Task: estimate the ωB97X-D3(BJ) result for the transition state of the gas-phase reaction MoH2Cp2 + HOSiH2OSiH2OH → MoH(OSiH2OSiH2OH)Cp2 + H2 (singlet path; path: direct proton transfer from the second OH; second reactant: a molecular model of a pair of neighbouring silanols; surface modeled: silica).
Answer: incipient Mo–O bond distance 4.12 Å, MBO of the forming Mo–O bond 0.00, forming H-H bond distance 0.80 Å, Mayer BO (H-H, forming) 0.77, incipient H–O bond distance 1.78 Å and MBO of the forming H–O bond 0.11

Task: estimate the ωB97X-D3(BJ) result for gaseous MoO2H(iPr-amd)⁻ (doublet, anion of: (N,N'-diisopropylacetamidinato)hydridodioxomolybdenum).
Answer: distance from central Mo to ligand O 1.722 Å, distance from central Mo to ligand H 1.725 Å, shortest Mo–N bond length (central atom to ligand) 2.257 Å, largest Mo–N separation between centre and ligand 2.279 Å, smallest H–Mo–N valence angle 90 ° and largest ∠H–Mo–N 91 °

Task: estimate the ωB97X-D3(BJ) result for the gas-phase protolysis Mo((CH3)3CN)2Cl2 + HCOOH → Mo((CH3)3CN)2(HCOO)Cl + HCl.
Answer: new Mo–O bond length in the first product 2.16 Å, Mayer bond order of the new Mo-O bond in the first product 0.89, q_Mo (Hirshfeld, product 1) 0.75 e, H-Cl distance (new bond, second product) 1.28 Å and Mayer bond order of the second product's new hydrogen–chlorine bond 0.99